HfSi3O8 (Immm), on the lattice of GeSi3O8 by PBEsol => hole mass (harmonic mean over directions) 1.426 m_e
Sn₂AlCuP₄ (I4̄, no. 82) by PBEsol+U => hole mass (harmonic mean over directions) 0.169 m_e
InGaS3 (R3c) by SCAN => hole mass (harmonic mean over directions) 0.652 m_e
Zr₂SrBaO₆ (Amm2, no. 38), biaxially strained by +2.4% in the (001) plane by PBEsol (remark: doubtful) => hole mass (harmonic mean over directions) 1.290 m_e
CsLuC2O6 (C2/c), +2% uniaxial strain along [100], other dimensions held by PBE (remark: doubtful) => hole mass (harmonic mean over directions) 3.040 m_e
Ga3PAsSb (Imm2), +1.2% uniaxial strain along [001] by GLLB-SC => hole mass (harmonic mean over directions) 0.106 m_e
SnCdCs₂Br₂Cl₄ (I4/mmm, no. 139) by r2SCAN => hole mass (harmonic mean over directions) 0.526 m_e
La2GeBr2 (R-3m) by LDA (remark: doubtful) => hole mass (harmonic mean over directions) 0.788 m_e
CsBSe₃ (P2₁/c, no. 14) by PBEsol (remark: doubtful) => hole mass (harmonic mean over directions) 1.093 m_e
Cs2LiLuCl6 (R-3m), +1.2% uniaxial strain along [11-20] by LDA => hole mass (harmonic mean over directions) 1.627 m_e, energy relative to the unstrained cell 0.362 meV/atom, uniaxial stress, positive in tension 0.396 GPa
Zn₄SSeTe₂ (P3m1, no. 156) by PBE => hole mass (harmonic mean over directions) 0.245 m_e
ordered Ga₀.₅Al₀.₅Sb (P4̄m2, no. 115) by LAK => hole mass (harmonic mean over directions) 0.121 m_e